Computed values

At the r2SCAN+rVV10 level, Na₃TbAc₂S₆ in C2/m, No. 12 (remark: 4f levels left out) shows an energy above the convex hull of 24 meV per atom, a mass per unit volume of 4.73 g/cc and a ΔE_f with SOC of -2.088 eV atom⁻¹.
According to DFT (r2SCAN), Fe₂Pt₈Au in C2/m, No. 12 has a Fe 3d orbital occupancy per atom of 6.4, a Fe 3d-band center vs. E_F (occupied states) of -4.00 eV, a Pt 5d orbital occupancy per atom of 9.0, a Pt 5d-band center vs. E_F (occupied states) of -3.39 eV, an Au 5d orbital occupancy per atom of 9.6 and an Au 5d-band center vs. E_F (occupied states) of -4.52 eV.
According to DFT (r2SCAN), PbSbO2Br in Cmcm has an electron effective mass of 0.34 mₑ.
According to DFT (r2SCAN), VIrGe in F-43m has a Ge 4p orbital occupancy per atom of 3.1 and an occupied Ge 4p band center relative to the valence band maximum of -3.34 eV.
According to DFT (r2SCAN), Ca₄Mg₃Cu₂ in C2/m, No. 12 has a principal component of the electric field gradient at the copper site of 3.16 ×10²¹ V/m², an asymmetry parameter η of the Cu EFG tensor of 0.48, a magnitude of the Cu quadrupole coupling constant of 16.8 MHz and a highest zero-field quadrupole resonance frequency of the Cu nuclei of 8.71 MHz.
At the DFT (r2SCAN) level, Y₄Ir₇Ga₆ in Im-3m, No. 229 (remark: metallic, and in good metals electrons carry most of the heat) shows a bulk-to-shear modulus ratio of 2.06, a longitudinal speed of sound of 4.63 km s⁻¹, a shear wave velocity of 2.52 km s⁻¹, a mean acoustic wave velocity of 2.81 km s⁻¹, a T_Debye of 324 K and a κ_ph,min of 0.81 W/(m K).
At the DFT (r2SCAN) level, Sr₃In₂Sn₂ in Immm, No. 71 shows a C11 of 87.1 GPa, a C12 of 16.1 GPa, a C13 of 20.9 GPa, a C22 of 57.1 GPa, a C23 of 16.9 GPa and a C33 of 82.4 GPa.
At the hybrid DFT (HSE06) level, SiO₂ (silicon dioxide) in R-3, No. 148 shows a calculated energy gap of 7.44 eV. Experiment gives SiO2 (phase not stated) a band gap of 9.0 eV (indirect).